{"compound": "Ni5IrSe12", "space_group": "C2/m", "system": "193Ir Mössbauer spectrum", "method": "r2SCAN+rVV10", "quadrupole splitting (QS) at the Ir site [mm/s]": 1.94, "EFG V_zz (Ir) [×10²¹ V/m²]": 12.6, "electric field gradient asymmetry η at the iridium nucleus": 0.01}
{"compound": "Ba2AuGa3", "space_group": "No. 69", "system": "gold-197 Mössbauer spectra", "method": "r²SCAN", "quadrupole splitting (QS) at the Au site [mm/s]": 5.03, "EFG V_zz (Au) [×10²¹ V/m²]": 47.4, "electric field gradient asymmetry η at the gold nucleus": 0.05}